According to PBE, CNNbTi (space group No. 160) has a density of states within about 0.4 eV of the Fermi level of 0.343 states/eV per atom. According to PBE+D3(BJ), neutral oxygen in an interstitial position in HfPt2Se6 (space group No. 164) (supercell size: 36 atoms) has a density of states within about 0.4 eV of the Fermi level of 0.156 states/eV per atom. At the r2SCAN level, a neutral Sn vacancy (6-fold site) in Pt2Sn3 (space group P63/mmc) (30-atom cell) shows a density of states within about 0.4 eV of the Fermi level of 0.350 states/eV per atom. At the PBEsol level, germanium on the aluminum site (next to 9 Al and 3 Cu) in Al3Cu4 (space group No. 166) (with 16.7% germanium) shows a density of states within about 0.4 eV of the Fermi level of 0.322 states/eV per atom. According to TPSS, neutral antisite ruthenium on the platinum sublattice in PtRu3 (space group No. 221) (supercell size: 32 atoms) has a density of states within about 0.4 eV of the Fermi level of 1.024 states/eV per atom. According to r2SCAN, A15 GaMo3 has a density of states within about 0.4 eV of the Fermi level of 0.423 states/eV per atom. According to PBE, body-centered cubic Ta has a density of states within about 0.4 eV of the Fermi level of 1.321 states/eV per atom, a shear modulus (Hill average) of 67.96 GPa, a Young's modulus (Hill average) of 182.9 GPa, an elastic constant C11 of 271.3 GPa, an elastic constant C12 of 159.8 GPa and an elastic constant C44 of 77.62 GPa. When it is measured, the shear modulus is 69.2 GPa (bcc), the Young's modulus is 188 GPa (bcc), the C11 is 260.9 GPa (single crystal, 300 K, adiabatic), the C12 is 154.5 GPa (bcc, 298 K) and the C44 is 82 GPa (single crystal, 300 K). At the PBE level, Al6WZr (space group No. 12) (biaxial ε_∥ = +1% on (001) ≡ {101}_tet) shows a density of states within about 0.4 eV of the Fermi level of 0.315 states/eV per atom.